Simulation summary

formula  symmetry  case  theory  result  measured
Bi4PO4Br  C2/m  -  PBE+D3  K0 51 GPa  -
CuGaSiO4  Cc  -  r2SCAN  cell volume per atom 11.3 Å3/atom  -
RbLaBi  I4/mmm  -  PBE  ΔHf -0.55 eV/atom  -
LaAgTi2O6  P4/mmm  -  PBE  elastic modulus C33 298.6 GPa; elastic modulus C44 65.21 GPa; Poisson's ratio (Voigt–Reuss–Hill average) 0.310; longitudinal sound speed in the polycrystalline material 6.904 km s⁻¹; isotropic aggregate VS 3.621 km s⁻¹; ΘD (elastic) 527.0 K  -
RbNiI3  P63/mmc  -  PBEsol0  largest on-site spin moment 1.506 μB  -
zinc-blende ZnSe  F-43m  -  HSE06@PBE  calculated band gap 2.39 eV  band gap = 2.67 eV (zincblende)
MnNbP2  P-3m1  at 4.5 gigapascals  PBE  lattice parameter along the a axis 3.276 Å; cell length c 6.052 Å; density ρ 6.191 g/cc; mean nearest-neighbour distance 2.375 Å; shortest Mn–neighbor distance in the first coordination shell 2.325 Å; longest Mn–X distance (X = first-shell neighbor) 2.325 Å  -
AuSbS2  C2/m  at 2 gigapascals  PBE+D3(BJ)  cell volume per atom 19.8 Å3/atom  -